Computed values

[r2SCAN0] fangite (Tl3AsS4), on the r2SCAN+rVV10 structure: computed band-gap energy = 3.04 eV [measured: band gap 1.8 eV]
[DD-r2SCANH with spin-orbit coupling] cubic ruthenium diselenide, on the r2SCAN structure: computed band-gap energy = 0.85 eV [measured: band gap 0.9 eV]
[HSEsol] pyrite-type osmium ditelluride: computed band-gap energy = 0.48 eV
[r2SCAN0] zinc-blende boron nitride: computed band-gap energy = 6.91 eV [measured: band gap 6.4 eV (zincblende, 300 K)]